Relaxed structures from a DFT study of these cases:
- an O vacancy with added Cl near the interface of amorphous Al2O3 on amorphous SiO2
- an O vacancy near the interface of amorphous Al2O3 on amorphous SiO2

They can include metastable forms and reference structures, such as a clean host or a free molecule. Learned potentials proposed many of the starting structures, and made any amorphous part.

A periodic cell (Al52ClO147Si35, charge +1), relaxed in HSE06:
235
Lattice="11 0 0 0 11 0 0 0 24.3453" pbc="T T T"
Al 2.376 8.391 0.047
Al 5.357 1 0.129
Al 2.507 2.906 0.148
O 2.873 6.335 0.208
Si 7.119 7.417 0.261
O 1.053 1.953 0.375
Si 8.894 5.154 0.419
O 4.176 8.705 0.365
O 4.084 2.164 0.521
Al 5.999 4.823 0.593
O 2.351 10.278 0.601
Al 0.856 0.215 0.743
Al 10.524 2.81 0.843
O 9.469 1.526 1.188
O 7.648 4.353 1.156
O 6.061 6.545 1.192
Al 9.845 7.755 1.224
O 8.086 8.298 1.266
Al 3.813 10.026 1.592
O 5.129 0.191 1.742
O 9.551 6.031 1.653
O 1.854 7.981 1.7
O 2.643 3.704 1.778
Al 2.387 6.307 1.937
O 5.442 4.111 2.09
Al 4.177 2.951 2.185
O 10.932 3.55 2.397
O 0.618 10.865 2.5
Al 8.505 1.259 2.55
O 10.505 8.535 2.591
Al 7.409 9.095 2.833
O 7.486 10.837 2.779
Al 5.44 6.769 2.922
Al 1.251 9.192 2.856
Al 7.133 4.104 2.995
Al 10.328 5.143 2.996
O 1.204 5.538 2.99
O 5.817 8.448 2.993
O 7.091 2.266 3.106
Al 1.525 3.687 3.203
O 3.694 6.432 3.182
O 3.066 9.875 3.174
Al 5.928 0.858 3.254
O 4.42 1.989 3.638
O 8.766 4.353 3.702
Al 0.324 0.883 3.898
O 1.655 2.003 3.913
O 6.378 5.609 3.942
O 9.6 1.347 3.956
O 8.391 8.454 4.123
O 10.128 6.286 4.308
Al 10.188 8.012 4.319
O 2.778 4.066 4.442
O 0.964 8.564 4.502
Al 3.865 10.292 4.671
O 5.555 10.841 4.696
Al 3.024 5.759 4.759
Al 3.164 2.343 4.988
Al 9.392 2.43 5.339
Al 9.113 5.207 5.332
O 10.856 3.372 5.371
O 0.265 10.906 5.44
O 3.01 0.54 5.605
O 3.543 8.821 5.62
O 4.393 5.734 5.822
Al 6.212 5.953 5.759
Al 7.885 8.231 5.82
O 8.002 6.409 6.028
Al 1.855 8.344 5.953
O 8.358 3.666 6.067
O 1.979 6.604 6.107
Al 6.475 0.039 6.25
O 6.101 7.739 6.175
O 9.846 8.37 6.185
O 7.969 10.051 6.216
Al 9.711 10.475 6.368
Al 1.608 0.16 6.575
O 9.512 1.277 6.672
O 6.551 1.663 6.677
O 3.52 2.973 6.696
O 10.29 5.499 6.707
Al 4.708 8.52 6.884
Al 10.964 3.948 6.991
O 6.083 4.61 7.025
Al 7.097 3.186 7.158
Al 4.32 4.569 7.257
O 5.575 9.991 7.283
O 1.662 9.523 7.351
Al 9.787 6.912 7.586
O 1.261 1.465 7.69
O 1.523 4.242 7.675
Al 1.814 5.957 7.804
Al 2.505 2.829 8.241
O 10.078 10.543 8.153
Al 10.498 1.369 8.252
O 10.108 3.139 8.35
O 3.508 5.882 8.325
O 8.669 8.112 8.449
O 0.431 6.956 8.463
O 3.955 8.74 8.524
O 8.719 5.716 8.762
O 7.344 3.324 8.964
O 4.231 3.642 8.984
Al 2.383 9.365 9.017
Al 5.619 9.585 9.017
Al 8.771 9.757 8.951
Al 8.965 4.066 9.336
Al 7.695 6.985 9.402
O 7.243 10.395 9.367
O 6.187 7.92 9.64
O 4.97 0.097 9.728
Al 5.812 3.661 9.835
O 1.931 2.722 9.941
O 2.354 10.827 9.998
O 10.8 1.12 10.139
Al 3.693 5.323 10.108
O 1.743 5.423 10.179
Al 0.658 6.823 10.235
O 1.845 8.186 10.311
O 5.596 5.295 10.393
Al 6.548 0.663 10.517
Al 1.598 1.25 10.825
O 8.213 1.234 10.835
O 9.727 4.087 10.907
Cl 9.719 9.628 10.976
O 5.866 2.397 11.101
O 7.743 6.713 11.132
O 3.968 6.851 11.113
Al 3.966 10.789 11.137
Si 9.636 0.699 11.196
Al 5.818 6.956 11.23
O 10.284 7.112 11.203
Al 1.529 3.952 11.288
Si 2.887 7.946 11.622
O 3.315 4.138 11.699
O 3.642 9.286 11.889
O 5.759 10.897 11.943
O 3.056 0.962 12.083
O 0.93 2.355 12.202
O 7.562 3.917 12.236
Si 9.001 6.981 12.167
Si 9.132 4.243 12.405
Si 6.385 2.934 12.613
O 0.883 4.919 12.614
O 10.099 0.74 12.718
O 1.951 7.341 12.764
O 5.991 7.735 12.792
O 9.187 5.689 13.084
O 8.555 8.181 13.148
Si 3.68 4.016 13.299
Si 10.806 2.063 13.374
O 5.285 3.848 13.352
Si 6.06 0.208 13.507
O 6.826 1.651 13.49
O 9.729 3.219 13.464
Si 1.607 5.958 13.582
Si 3.218 1.087 13.723
Si 7.057 8.37 13.811
O 3.094 2.671 14.01
O 3.042 5.295 14.056
O 6.888 9.984 14.09
O 4.628 0.47 14.196
O 2.103 0.192 14.451
O 0.638 6.395 14.767
O 0.168 1.741 14.889
O 7.012 7.705 15.27
Si 1.069 0.62 15.628
Si 10.964 6.516 16.215
O 0.233 10.377 16.16
O 9.779 5.437 16.445
O 10.344 7.996 16.435
O 1.867 1.305 16.817
Si 6.848 7.829 16.87
O 1.135 6.267 17.28
O 5.381 7.278 17.253
Si 10.679 9.335 17.271
O 7.079 9.406 17.3
O 8.136 1.175 17.595
O 7.782 6.717 17.572
O 1.715 3.735 17.67
Si 8.822 5.507 17.762
O 8.177 4.002 17.943
O 3.194 8.311 17.93
O 9.43 9.97 18.044
Si 1.885 2.215 18.134
Si 7.948 10.579 18.074
Si 1.853 5.228 18.262
O 3.408 5.679 18.287
Si 4.204 7.099 18.309
O 0.712 8.986 18.442
Si 7.996 2.509 18.582
O 3.309 2.001 18.866
O 9.735 6.045 18.993
Si 2.202 8.989 18.999
O 0.754 1.699 19.194
O 6.515 2.275 19.226
O 2.625 10.505 19.245
O 7.273 10.757 19.545
O 1.098 5.219 19.701
O 9.048 2.42 19.834
Si 3.328 0.772 19.924
O 4.711 7.253 19.855
Si 6.326 0.94 20.146
O 4.828 0.387 20.229
Si 10.659 5.718 20.282
O 2.337 8.115 20.356
Si 0.795 1.377 20.799
O 9.717 4.682 21.076
Si 3.661 7.513 21.069
O 2.376 1.202 21.186
Si 9.577 3.112 21.213
O 10.959 0.093 21.276
O 10.982 6.813 21.389
O 0.074 2.594 21.567
O 6.622 1.323 21.657
O 3.369 6.189 21.932
O 4.301 8.614 22.061
O 9.916 8.956 22.12
O 8.571 2.804 22.434
Si 10.099 10.495 22.526
Si 0 7.852 22.608
O 8.665 0.198 22.722
Si 7.715 1.489 22.814
O 1.506 8.335 22.932
O 2.493 4.064 23.26
Si 3.427 5.361 23.311
Si 5.041 9.147 23.356
O 5.093 10.718 23.385
O 6.46 8.377 23.535
O 4.955 4.909 23.619
O 7.985 6.225 23.896
O 10.467 7.344 24.049
O 10.825 10.511 23.95
O 6.892 1.707 24.185
O 9.993 4.167 24.227

A periodic cell (Al52ClO147Si35, net moment 1 μB), relaxed in HSE06:
235
Lattice="11 0 0 0 11 0 0 0 24.3453" pbc="T T T"
Al 5.366 0.981 0.138
Al 2.387 8.374 0.067
Al 2.506 2.889 0.179
O 2.88 6.31 0.224
Si 7.133 7.389 0.286
O 1.055 1.925 0.403
Si 8.897 5.117 0.437
O 4.191 8.677 0.364
O 4.079 2.132 0.535
Al 5.996 4.795 0.61
O 2.386 10.256 0.628
Al 0.891 0.186 0.79
Al 10.518 2.771 0.878
O 9.449 1.498 1.223
O 7.646 4.33 1.17
O 6.061 6.52 1.2
Al 9.863 7.729 1.256
O 8.101 8.269 1.291
O 9.583 5.998 1.649
Al 3.849 9.982 1.627
O 1.87 7.955 1.715
O 5.153 0.169 1.751
O 2.639 3.663 1.81
Al 2.392 6.276 1.965
O 5.439 4.067 2.092
Al 4.174 2.912 2.21
O 10.93 3.522 2.416
O 0.642 10.819 2.538
Al 8.514 1.241 2.611
O 10.536 8.494 2.628
O 7.497 10.812 2.819
Al 5.429 6.751 2.939
Al 1.278 9.142 2.906
Al 7.422 9.068 2.864
Al 7.135 4.088 3.019
Al 10.326 5.114 3.022
O 1.203 5.502 2.998
O 5.815 8.435 2.975
O 7.089 2.243 3.132
Al 1.512 3.649 3.245
O 3.687 6.404 3.211
O 3.094 9.824 3.204
Al 5.931 0.83 3.291
O 4.415 1.949 3.657
O 8.764 4.357 3.706
O 1.643 1.961 3.949
O 6.374 5.586 3.92
Al 0.331 0.817 3.952
O 9.626 1.34 3.993
O 8.413 8.399 4.125
O 10.16 6.256 4.332
Al 10.212 7.979 4.369
O 2.762 4.026 4.478
O 1.003 8.507 4.552
Al 3.87 10.24 4.719
O 5.551 10.809 4.729
Al 3.01 5.72 4.819
Al 3.162 2.296 5.022
Al 9.442 2.4 5.399
O 10.864 3.412 5.378
Al 9.143 5.19 5.373
O 0.247 10.844 5.485
O 2.991 0.487 5.625
Al 6.224 5.917 5.747
O 3.568 8.785 5.685
O 4.423 5.657 5.797
Al 7.896 8.192 5.825
O 7.985 6.373 5.986
Al 1.882 8.28 6.026
O 8.393 3.637 6.075
O 2.017 6.553 6.209
O 6.102 7.709 6.16
O 9.853 8.338 6.232
O 7.988 10.023 6.152
Al 6.506 10.994 6.275
Al 9.7 10.414 6.481
Al 1.597 0.101 6.616
O 9.538 1.25 6.725
O 6.599 1.619 6.693
O 3.584 2.896 6.717
O 10.302 5.534 6.751
Al 4.749 8.484 6.948
Al 0.023 3.998 7
O 6.121 4.56 6.99
Al 7.135 3.151 7.162
Al 4.372 4.517 7.254
O 5.671 9.931 7.347
O 1.659 9.472 7.401
O 1.618 4.204 7.624
O 1.261 1.452 7.667
Al 9.896 6.949 7.705
Al 1.91 5.9 8.005
Al 2.519 2.754 8.227
O 10.084 10.533 8.249
Al 10.502 1.389 8.294
O 3.679 5.89 8.296
O 10.163 3.194 8.36
O 0.489 6.913 8.587
O 8.817 8.18 8.592
O 3.974 8.758 8.558
O 8.728 5.75 8.747
O 7.399 3.346 8.948
O 4.319 3.633 9.009
Al 2.402 9.337 9.07
Al 5.654 9.531 9.087
Al 8.995 4.108 9.334
Al 8.934 9.777 9.319
Al 7.729 7.038 9.364
O 6.131 7.782 9.54
O 5.112 0.19 9.68
O 7.271 10.099 9.655
O 1.996 2.646 9.933
Al 5.899 3.638 9.856
O 1.886 5.363 9.921
O 2.473 10.872 9.917
O 10.854 1.195 10.092
Al 3.828 5.298 10.061
O 8.34 1.167 10.434
Al 0.717 6.739 10.427
O 1.932 8.121 10.38
Al 6.672 0.616 10.523
O 5.689 5.251 10.46
Al 1.553 1.165 10.866
O 9.662 4.26 10.946
Al 4.027 10.909 11.034
Si 9.705 0.629 11.133
Al 1.603 3.968 11.142
O 7.777 6.831 11.101
O 10.281 7.516 11.081
O 6.081 2.477 11.184
O 4.019 6.78 11.156
Al 5.874 6.938 11.214
Si 3.052 7.999 11.614
O 3.914 9.3 11.616
O 3.325 4.128 11.669
O 5.806 0.025 11.972
O 3.073 0.959 12.089
O 0.988 5.516 12.104
Si 9.04 7.269 12.062
Cl 0.371 10.329 12.07
O 0.94 2.518 12.175
Si 9.21 4.497 12.489
O 9.602 1.394 12.557
O 7.683 4.017 12.605
Si 6.464 3.021 12.717
O 6.013 7.755 12.776
O 9.274 6.008 13.015
O 2.252 7.615 12.958
O 8.529 8.478 13.004
Si 10.734 2.284 13.284
Si 3.667 4.009 13.262
O 5.272 3.914 13.358
Si 1.662 6.176 13.449
Si 6.056 0.29 13.543
O 6.814 1.728 13.624
O 10.12 3.729 13.565
Si 3.217 1.094 13.723
Si 7.061 8.464 13.759
O 3.098 2.68 14.005
O 2.907 5.253 13.966
O 6.822 10.037 14.15
O 4.617 0.494 14.226
O 2.131 0.214 14.498
O 0.602 6.424 14.615
O 0.051 1.656 14.718
O 7.099 7.727 15.198
Si 0.98 0.639 15.544
Si 10.99 6.523 16.099
O 0.206 10.366 16.11
O 9.831 5.428 16.388
O 10.353 7.986 16.38
O 1.659 1.395 16.768
Si 6.903 7.838 16.795
O 1.2 6.288 17.128
O 5.43 7.318 17.217
Si 10.702 9.316 17.227
O 7.142 9.409 17.24
O 7.812 6.7 17.493
O 8.205 1.17 17.567
O 1.709 3.787 17.666
Si 8.871 5.511 17.701
O 8.239 4.001 17.903
O 3.27 8.374 17.941
O 9.473 9.943 18.047
Si 7.999 10.572 18.033
Si 1.827 2.254 18.094
Si 1.881 5.296 18.185
O 3.441 5.728 18.211
Si 4.258 7.135 18.282
O 0.757 8.944 18.377
Si 8.05 2.509 18.544
O 3.285 1.98 18.742
O 9.76 6.083 18.937
Si 2.225 8.998 18.994
O 0.746 1.767 19.215
O 6.562 2.277 19.177
O 2.573 10.525 19.277
O 7.285 10.746 19.485
O 1.138 5.356 19.631
O 9.082 2.424 19.809
O 4.738 7.228 19.845
Si 3.328 0.81 19.861
O 4.835 0.419 20.13
Si 6.348 0.936 20.084
Si 10.684 5.778 20.234
O 2.37 8.111 20.344
Si 0.83 1.427 20.813
O 9.769 4.701 21.002
O 2.43 1.305 21.142
Si 3.688 7.492 21.063
Si 9.582 3.141 21.187
O 0.065 0.107 21.31
O 10.964 6.852 21.376
O 6.644 1.272 21.605
O 0.058 2.603 21.598
O 3.381 6.175 21.937
O 4.342 8.588 22.054
O 9.944 9.002 22.123
O 8.51 2.878 22.362
Si 10.157 10.535 22.543
Si 0.005 7.876 22.616
O 8.747 0.295 22.701
Si 7.716 1.525 22.767
O 1.525 8.322 22.942
O 2.502 4.043 23.281
Si 3.435 5.344 23.323
Si 5.064 9.121 23.363
O 5.121 10.693 23.389
O 4.965 4.893 23.622
O 6.483 8.354 23.553
O 8.001 6.202 23.914
O 10.856 10.512 23.978
O 6.874 1.726 24.127
O 10.464 7.375 24.054
O 9.979 4.114 24.237

A periodic cell (Al52ClO147Si35, charge -1), relaxed in HSE06:
235
Lattice="11 0 0 0 11 0 0 0 24.3453" pbc="T T T"
Al 5.348 0.984 0.143
Al 2.369 8.399 0.076
Al 2.485 2.887 0.186
O 2.862 6.308 0.23
Si 7.117 7.39 0.29
O 1.033 1.922 0.401
Si 8.876 5.118 0.439
O 4.176 8.679 0.372
O 4.06 2.132 0.535
Al 5.972 4.795 0.613
O 2.384 10.267 0.634
Al 0.881 0.187 0.81
Al 10.495 2.769 0.883
O 9.422 1.5 1.223
O 7.621 4.332 1.163
O 6.04 6.521 1.195
Al 9.844 7.733 1.27
O 8.083 8.272 1.292
O 9.566 5.999 1.645
Al 3.843 9.977 1.648
O 1.849 7.966 1.716
O 5.14 0.172 1.75
O 2.614 3.654 1.812
Al 2.368 6.285 1.968
O 5.415 4.064 2.089
Al 4.149 2.912 2.219
O 10.909 3.519 2.415
O 0.629 10.818 2.549
Al 8.5 1.245 2.622
O 10.52 8.493 2.64
O 7.484 10.814 2.818
Al 5.403 6.757 2.939
Al 1.26 9.14 2.927
Al 7.4 9.071 2.874
Al 7.114 4.092 3.023
Al 10.302 5.111 3.023
O 1.179 5.5 2.982
O 5.787 8.444 2.951
O 7.069 2.247 3.123
O 3.662 6.409 3.207
O 3.076 9.821 3.214
Al 5.912 0.836 3.296
Al 1.489 3.648 3.252
O 4.395 1.948 3.659
O 8.74 4.37 3.691
O 6.346 5.589 3.906
Al 0.317 0.811 3.974
O 9.615 1.346 3.997
O 1.625 1.962 3.951
O 8.389 8.374 4.115
O 10.156 6.246 4.336
Al 10.194 7.968 4.388
O 2.746 4.027 4.471
O 0.989 8.494 4.561
Al 3.856 10.232 4.737
O 5.535 10.8 4.709
Al 2.988 5.722 4.827
Al 3.141 2.291 5.035
Al 9.431 2.384 5.426
O 10.841 3.418 5.379
Al 9.138 5.179 5.382
O 0.234 10.832 5.488
O 2.967 0.477 5.625
Al 6.207 5.915 5.743
O 3.56 8.758 5.673
O 4.403 5.671 5.79
Al 7.888 8.178 5.828
O 7.964 6.356 5.964
Al 1.875 8.267 6.036
O 8.374 3.632 6.058
O 7.976 10.013 6.121
O 1.991 6.538 6.205
O 6.095 7.703 6.165
O 9.824 8.317 6.232
Al 6.506 10.992 6.255
Al 9.679 10.4 6.506
Al 1.576 0.088 6.637
O 6.587 1.63 6.621
O 9.516 1.234 6.736
O 3.567 2.896 6.712
O 10.287 5.528 6.763
Al 0.015 3.99 7.013
O 6.09 4.549 6.954
Al 4.737 8.474 6.951
Al 7.111 3.151 7.143
Al 4.347 4.523 7.254
O 5.626 9.947 7.295
O 1.679 9.454 7.402
O 1.612 4.198 7.632
O 1.252 1.461 7.654
Al 9.893 6.931 7.75
Al 1.901 5.89 8.021
O 10.136 10.5 8.223
Al 10.503 1.36 8.32
Al 2.514 2.743 8.252
O 10.141 3.175 8.342
O 3.669 5.914 8.289
O 0.492 6.891 8.603
O 4.005 8.747 8.564
O 8.879 8.177 8.659
O 8.714 5.737 8.762
O 7.354 3.376 8.914
O 4.291 3.654 8.99
Al 5.705 9.581 9.047
Al 2.436 9.338 9.078
Al 8.977 4.069 9.338
Al 7.77 7.053 9.415
Al 9.035 9.782 9.437
O 7.326 10.223 9.463
O 5.132 0.217 9.645
O 6.193 7.853 9.583
Al 5.869 3.667 9.84
O 1.994 2.615 9.948
O 1.898 5.35 9.934
O 2.524 10.896 9.865
O 10.837 1.178 10.1
Al 3.818 5.332 10.071
Al 6.716 0.664 10.436
O 5.678 5.294 10.421
Al 0.739 6.722 10.445
O 1.953 8.108 10.366
O 8.291 1.416 10.455
Al 1.52 1.1 10.89
O 9.732 4.261 10.91
Si 9.57 0.523 11.007
Al 4.055 10.938 11.001
O 7.797 6.812 11.146
O 10.313 7.469 11.127
O 5.968 2.509 11.162
Al 1.612 3.925 11.159
O 4.029 6.812 11.169
Al 5.88 6.974 11.218
Si 3.055 8.038 11.621
O 3.938 9.327 11.601
O 3.34 4.139 11.677
O 5.915 0.01 11.908
O 3.182 1.019 12.079
O 1.015 5.48 12.132
Si 9.077 7.212 12.107
O 0.94 2.488 12.18
Cl 0.787 10.316 12.157
O 7.656 4.052 12.432
Si 9.216 4.434 12.438
O 9.673 1.12 12.53
Si 6.458 3.044 12.651
O 6.032 7.796 12.778
O 9.32 5.923 13.029
O 2.273 7.606 12.963
O 8.584 8.398 13.08
Si 10.707 2.132 13.219
Si 3.702 4.021 13.265
O 5.309 3.946 13.364
Si 6.154 0.311 13.471
O 9.997 3.541 13.511
Si 1.696 6.165 13.452
O 6.883 1.767 13.551
Si 3.309 1.113 13.708
Si 7.093 8.48 13.761
O 3.154 2.694 14.022
O 2.947 5.262 13.987
O 6.912 10.067 14.123
O 4.727 0.52 14.18
O 2.283 0.249 14.582
O 0.632 6.408 14.627
O 0.078 1.581 14.681
O 7.062 7.751 15.211
Si 1.037 0.62 15.521
Si 0.002 6.519 16.095
O 0.309 10.31 16.084
O 9.842 5.424 16.399
O 10.352 7.974 16.384
O 1.589 1.408 16.796
Si 6.896 7.853 16.8
O 1.199 6.299 17.148
Si 10.727 9.315 17.201
O 5.432 7.331 17.253
O 7.143 9.421 17.254
O 7.815 6.714 17.489
O 8.198 1.195 17.561
O 1.708 3.799 17.694
Si 8.873 5.526 17.7
O 8.231 4.02 17.914
O 3.265 8.388 17.963
O 9.495 9.986 17.986
Si 8.011 10.592 18.014
Si 1.808 2.26 18.105
Si 1.878 5.308 18.203
O 3.437 5.741 18.237
Si 4.253 7.149 18.304
O 0.74 8.94 18.395
Si 8.047 2.525 18.545
O 3.272 1.972 18.738
O 9.75 6.094 18.947
Si 2.207 9 19.01
O 0.742 1.788 19.249
O 6.562 2.288 19.186
O 2.552 10.525 19.314
O 7.307 10.761 19.476
O 1.131 5.37 19.649
O 9.082 2.435 19.809
Si 3.325 0.814 19.865
O 4.728 7.24 19.869
O 4.837 0.418 20.109
Si 6.352 0.935 20.076
Si 10.674 5.79 20.243
O 2.35 8.106 20.355
Si 0.838 1.442 20.841
O 9.765 4.707 21.01
Si 3.667 7.495 21.078
O 2.443 1.326 21.154
Si 9.574 3.147 21.192
O 0.088 0.115 21.346
O 10.943 6.863 21.388
O 6.64 1.253 21.601
O 0.044 2.607 21.623
O 3.36 6.174 21.945
O 4.316 8.593 22.069
O 9.934 9.019 22.127
O 8.483 2.891 22.352
Si 10.989 7.888 22.626
Si 10.158 10.546 22.563
O 8.755 0.319 22.709
Si 7.702 1.532 22.767
O 1.51 8.332 22.948
O 2.481 4.041 23.285
Si 3.414 5.343 23.333
Si 5.048 9.124 23.374
O 5.112 10.695 23.389
O 4.946 4.891 23.619
O 6.466 8.354 23.553
O 7.988 6.208 23.912
O 10.845 10.503 24.003
O 6.852 1.733 24.118
O 10.445 7.392 24.062
O 9.955 4.111 24.236

A periodic cell (Al52O148Si35), relaxed in r2SCAN:
235
Lattice="11 0 0 0 11 0 0 0 24.3453" pbc="T T T"
Al 2.38 8.338 0.081
Al 5.335 0.979 0.15
Al 2.484 2.896 0.199
O 2.856 6.302 0.248
Si 7.103 7.395 0.275
O 1.04 1.921 0.391
Si 8.875 5.12 0.436
O 4.184 8.653 0.375
O 4.066 2.151 0.554
Al 5.968 4.8 0.618
O 2.379 10.237 0.622
Al 0.888 0.175 0.749
Al 10.501 2.775 0.85
O 9.409 1.51 1.161
O 7.621 4.326 1.172
O 6.037 6.527 1.203
Al 9.828 7.726 1.266
O 8.067 8.277 1.286
Al 3.836 9.964 1.635
O 9.539 5.995 1.669
O 1.845 7.943 1.733
O 5.123 0.166 1.761
O 2.604 3.675 1.836
Al 2.362 6.26 1.996
O 5.407 4.098 2.116
Al 4.146 2.934 2.233
O 10.905 3.514 2.4
O 0.62 10.829 2.498
Al 8.481 1.256 2.556
O 10.491 8.527 2.621
O 7.473 10.826 2.798
Al 5.407 6.757 2.947
Al 7.382 9.083 2.854
Al 1.247 9.152 2.893
Al 7.107 4.1 3.031
Al 10.301 5.104 3.034
O 1.164 5.497 3.029
O 5.767 8.453 2.978
O 7.061 2.256 3.12
O 3.667 6.394 3.24
O 3.061 9.832 3.208
Al 5.908 0.839 3.288
Al 1.469 3.649 3.286
O 4.396 1.959 3.673
O 8.746 4.312 3.738
Al 0.299 0.827 3.904
O 9.607 1.383 3.931
O 6.372 5.612 3.943
O 1.619 1.958 3.971
O 8.361 8.436 4.134
O 10.094 6.292 4.303
Al 10.165 8.014 4.361
O 2.747 4.013 4.507
O 0.972 8.499 4.529
Al 3.854 10.241 4.718
O 5.532 10.828 4.729
Al 3.026 5.699 4.856
Al 3.154 2.29 5.046
Al 9.409 2.521 5.281
O 10.852 3.539 5.289
Al 9.117 5.262 5.386
O 0.204 10.852 5.424
O 2.971 0.48 5.638
O 3.554 8.774 5.669
O 4.438 5.605 5.832
Al 6.215 5.945 5.797
Al 7.862 8.241 5.849
O 7.957 6.426 5.995
Al 1.867 8.258 5.979
O 8.41 3.719 6.112
O 2.023 6.544 6.212
O 6.071 7.745 6.245
O 9.815 8.378 6.212
O 7.928 10.079 6.154
Al 6.462 0.07 6.284
Al 9.646 10.512 6.393
Al 1.54 0.08 6.581
O 9.499 1.354 6.624
O 6.549 1.709 6.675
O 3.58 2.89 6.774
O 10.288 5.626 6.758
Al 0.009 4.079 6.937
Al 4.697 8.529 6.98
O 6.166 4.614 7.089
Al 7.177 3.19 7.202
Al 4.41 4.506 7.335
O 1.609 9.437 7.337
O 5.544 10.042 7.337
O 1.193 1.469 7.584
O 1.6 4.249 7.584
Al 9.894 7.057 7.707
Al 1.918 5.928 8.029
O 10.077 10.589 8.122
Al 10.447 1.432 8.233
Al 2.39 2.739 8.153
O 10.189 3.262 8.309
O 3.693 5.921 8.323
O 8.738 8.286 8.545
O 0.509 7.005 8.599
O 3.941 8.774 8.595
O 8.746 5.855 8.797
O 7.515 3.334 9.01
Al 2.289 9.248 9.009
O 4.454 3.71 9.082
Al 5.664 9.694 9.069
Al 8.866 9.92 9.192
Al 9.085 4.204 9.323
O 7.298 10.742 9.253
Al 7.769 7.151 9.46
O 6.245 8.086 9.704
O 2.295 10.839 9.763
O 5.001 0.129 9.922
O 1.948 2.664 9.866
Al 6.021 3.752 9.904
O 1.883 5.399 9.911
O 10.64 1.203 10.021
Al 3.888 5.345 10.093
O 1.935 8.14 10.447
O 5.786 5.388 10.475
Al 0.727 6.754 10.469
Al 6.541 0.707 10.552
Al 1.421 1.221 10.841
O 9.758 4.328 10.931
O 9.279 10.045 10.851
Al 3.637 10.822 10.911
Al 1.597 3.998 11.113
O 6.209 2.435 11.17
O 4.064 6.861 11.199
O 7.811 6.926 11.194
O 10.328 7.495 11.172
Si 10.196 0.233 11.335
Al 5.92 7.08 11.321
O 3.35 4.159 11.623
Si 3.043 8.033 11.699
O 3.843 9.384 11.786
O 3.05 1.076 11.937
O 0.66 10.948 11.89
O 6.671 10.872 12.01
O 0.876 2.612 12.102
O 1.02 5.508 12.127
Si 9.091 7.318 12.166
O 9.523 1.305 12.38
O 7.695 4.072 12.457
Si 9.249 4.516 12.472
Si 6.545 3.03 12.751
O 6.042 7.856 12.893
O 2.25 7.601 13.029
O 9.314 5.998 13.065
Si 10.664 2.197 13.161
Si 3.704 4.004 13.219
O 8.602 8.46 13.196
O 5.317 3.93 13.286
Si 6.332 0.272 13.513
Si 1.683 6.141 13.486
Si 3.296 1.079 13.567
O 10.01 3.607 13.552
O 6.91 1.804 13.723
O 4.752 0.464 13.799
O 3.174 2.652 13.939
Si 7.118 8.502 13.907
O 2.955 5.229 13.964
O 6.877 10.056 14.402
O 2.293 0.196 14.45
O 0.068 1.492 14.54
O 0.626 6.327 14.666
O 7.124 7.682 15.303
Si 1.051 0.571 15.42
O 0.326 10.27 16.01
Si 10.979 6.48 16.133
O 9.801 5.403 16.422
O 10.336 7.951 16.357
O 1.611 1.396 16.669
Si 6.896 7.809 16.89
O 1.165 6.266 17.201
Si 10.717 9.305 17.155
O 5.423 7.25 17.265
O 7.097 9.381 17.347
O 8.155 1.18 17.568
O 1.655 3.746 17.648
O 7.822 6.702 17.616
Si 8.874 5.497 17.76
O 3.212 8.27 17.916
O 9.485 9.998 17.92
Si 1.788 2.199 18.03
O 8.222 3.997 17.954
Si 7.993 10.578 18.043
Si 1.862 5.235 18.215
O 3.431 5.643 18.232
Si 4.226 7.064 18.299
O 0.713 8.931 18.362
Si 8.026 2.499 18.572
O 3.253 1.926 18.675
O 9.801 6.042 18.979
Si 2.189 8.947 18.959
O 0.712 1.689 19.154
O 6.54 2.279 19.217
O 2.601 10.468 19.191
O 7.34 10.766 19.533
O 1.158 5.263 19.686
Si 3.324 0.759 19.8
O 9.069 2.382 19.83
O 4.685 7.205 19.865
O 4.835 0.39 20.102
Si 6.346 0.926 20.112
Si 10.705 5.71 20.282
O 2.311 8.098 20.34
Si 0.806 1.36 20.757
O 9.758 4.652 21.046
O 2.407 1.224 21.081
Si 3.63 7.492 21.073
O 0.003 0.054 21.247
Si 9.587 3.086 21.209
O 10.997 6.779 21.426
O 6.601 1.272 21.643
O 0.079 2.55 21.573
O 3.329 6.178 21.957
O 4.292 8.598 22.052
O 9.933 8.941 22.119
O 8.541 2.804 22.406
Si 10.125 10.488 22.508
Si 0.01 7.838 22.634
O 8.691 0.206 22.687
Si 7.701 1.472 22.796
O 1.524 8.309 22.95
O 2.466 4.042 23.293
Si 3.402 5.34 23.335
Si 5.029 9.12 23.36
O 5.077 10.694 23.396
O 6.455 8.354 23.532
O 4.937 4.89 23.627
O 7.98 6.207 23.91
O 10.852 10.513 23.931
O 10.469 7.355 24.082
O 6.868 1.687 24.164
O 9.971 4.136 24.224
